First-principles data

WB2 (Cmmm, #65) by HSE → density of states within about 0.4 eV of the Fermi level 0.373 states/eV per atom, highest zone-centre vibration of the computed cell 886.5 cm⁻¹